A15 AuNb3 by N12-SX → theoretical band gap 0.00 eV; vs expt.: band gap 0 eV (A15, a metal, no gap)
cubic HfCa6O8 in #225 by DFT-HSE06 → theoretical band gap 5.67 eV
Sc3Sb2Te in C2/m, (010) surface, 12.3 Å film by DFT-HSE06 → theoretical band gap 0.00 eV
MgCd2Hg2S5 in I-4m2, (100) surface, 8.3 Å film by HISS+SOC → theoretical band gap 2.68 eV
tetragonal Sn3CuBa in #107, (100)-oriented surface, 9.8 Å thick film by DFT-PBEsol → theoretical band gap 0.00 eV
monoclinic Ir2O2F3 in #15 by DFT-r2SCAN → theoretical band gap 0.00 eV
tetragonal CuPd6As in #139 by r2SCAN+rVV10 → theoretical band gap 0.00 eV
orthorhombic Nb2Ta3C5 in #71, (010)-oriented surface, 4.4 Å thick film by DFT-PBEsol → theoretical band gap 0.00 eV
tetragonal InAgZr2 in #123, (110)-oriented surface, 6.6 Å thick film by DFT-r2SCAN → theoretical band gap 0.00 eV
orthorhombic Hg3SnSe4 in #31 by DFT-HSE06 → theoretical band gap 1.23 eV
rhombohedral AlGa2Ni4Y in #166, (10-10)-oriented surface, 4.6 Å thick film by DFT-HSE06 → theoretical band gap 0.00 eV
monoclinic Mg2SrBa3Si4O14 in #8 by DD-RSH-CAM → theoretical band gap 8.47 eV